DFT results

PtClBr, 2D slab by SevenNet-0 (machine-learned potential) (remark: doubtful: it includes the strain energy of another functional's geometry) -> formation energy from the elements -0.28 eV atom⁻¹
TiTa3 (space group Cmmm) by rSCAN (remark: doubtful: it includes the strain energy of another functional's geometry) -> formation energy from the elements 0.05 eV atom⁻¹
Hf2PbBaO6 (space group P4/mmm) by PBEsol -> formation energy from the elements -3.08 eV atom⁻¹
InScY (space group P3m1), 4 + 4 superlattice by SevenNet-0 (machine-learned potential) -> formation energy from the elements -0.39 eV atom⁻¹
CsAuO (space group Cmcm) by SevenNet-0 (machine-learned potential) -> formation energy from the elements -0.86 eV atom⁻¹
ordered GaSb0.25As0.75 (space group P3m1) by MS2 (remark: doubtful: it includes the strain energy of another functional's geometry) -> formation energy from the elements -0.25 eV atom⁻¹
Zn4SSeTe2 (space group P4mm) by PBE -> formation energy from the elements -0.28 eV atom⁻¹
ZnCdTi2C2Se2 (space group Pmm2), 1 + 1 superlattice by LDA -> formation energy from the elements -0.09 eV atom⁻¹
SnZrSe2S2 (space group Pm), 1 + 1 superlattice by r2SCAN+rVV10 (remark: doubtful: it includes the strain energy of another functional's geometry) -> formation energy from the elements -1.05 eV atom⁻¹
AlGaNAs (space group P3m1) by PBEsol -> formation energy from the elements -0.26 eV atom⁻¹
ordered Ti0.5Zr0.5N (space group P-6m2) by PET-OMAD-S (machine-learned potential) -> formation energy from the elements -1.85 eV atom⁻¹
SnZnO2 (space group P4/nmm), 2 + 2 superlattice by LDA -> formation energy from the elements -1.46 eV atom⁻¹